First-principles data

DFT-r2SCAN gives Cu1 Mg4 Zn1 [#97] an unscreened plasma energy of the conduction electrons of 6.76 eV, a minimum Drude plasma frequency over polarization directions of 6.48 eV, a first (lowest) plasmon energy of 11.53 eV, a Q$_{LSP}$ (−ε′/ε″) at 633 nm of 2.1, a fraction of incident sunlight absorbed by an opaque specimen of 15 % and a visible transmittance T$_{vis}$ at a film thickness of 10 nm of 24 %.
r2SCAN+U predicts that La1 Mn3 O12 Sc4 [#204] has a max. atomic-sphere spin moment m$_{s}$ of 3.35 μB.
r2SCAN+rVV10 predicts that C18H17BrOTi [P-1] has an electric field gradient (EFG) V$_{zz}$ at titanium nuclei of -5.07 ×10²¹ V/m², an asymmetry parameter η of the Ti EFG tensor of 0.43, an abs(C$_{Q}$) for Ti of 30.3 MHz, a maximum titanium nuclear quadrupole resonance (NQR) frequency of 6.36 MHz, an electric field gradient (EFG) V$_{zz}$ at oxygen nuclei of -6.92 ×10²¹ V/m² and an asymmetry parameter η of the O EFG tensor of 0.11.
DFT-HSE06 gives Tl2Hg2UI6 [C2/m] a calculated smallest direct band-gap energy E$_{g}$,dir of 1.80 eV.
DFT-r2SCAN predicts that Cr2 In1 S4 [#227] has a DOS-weighted average of E − E$_{F}$ over occupied S 3p states of -4.52 eV.
DFT-r2SCAN predicts that Ce3 Ge6 Pd20 [#225] has a calculated E$_{g}$ of 0.00 eV.
DFT-r2SCAN gives O9 Ta2 Zn4 [#2] a conduction-band effective mass at 16° from the normal to the (001) plane of 1.5 mₑ, an electron effective mass in a direction tilted 18 degrees from the a axis of 7.6 mₑ and an effective electron mass at 8° to the b* axis of 23 mₑ.
r2SCAN+U predicts that NiGa2VO6 [C2/c] has a ⟨μ$_{spin}$(Ni)⟩ including induced moments of 2 μB and a ⟨μ$_{spin}$(V)⟩ including induced moments of 1 μB.
r2SCAN+rVV10 predicts that Pa1 Rb4 S12 U3 [#229] has an average Bader volume per Rb atom of 27.9 Å³, an average Bader volume per Pa atom of 18.4 Å³, an average Bader volume per U atom of 18.2 Å³ and an average Bader volume per S atom of 31.5 Å³.
DFT-r2SCAN gives Ag1 Ir1 La2 Pd1 [#129] an average interband ε₂ between 800 and 2500 nm of 29.
DFT-HSE06 predicts that Cs1 O1 S2 V2 [#123] has a calculated E$_{g}$ of 0.00 eV.
r2SCAN+rVV10 predicts that Au1 Bi2 Sb2 [#12] has an electron occupation of the 5d subshell per gold atom of 9.6, a DOS-weighted average of E − E$_{F}$ over occupied Au 5d states of -5.05 eV, an electron occupation of the 6s subshell per bismuth atom of 1.9, a DOS-weighted average of E − E$_{F}$ over occupied Bi 6s states of -10.89 eV, an electron occupation of the 6p subshell per bismuth atom of 3.1 and a DOS-weighted average of E − E$_{F}$ over occupied Bi 6p states of -2.85 eV.